Simulation summary

DFT (r2SCAN) run on HfPdGe2 in #123 finished: volume = 17 Å³ per atom
hybrid DFT (HSE06) run on VCrB2 in #38 finished: theoretical band gap = 0.0 eV
MACE-MPA-0 (machine-learned potential) run on CuPbGeAs3 in #1 finished: E_f = 0.0 eV/atom
r2SCAN-L run on RbBeBr2Cl in #36 finished: E_mix (ref. RbBeCl3 and RbBeBr3, both Cmc21) = -1.232 meV atom⁻¹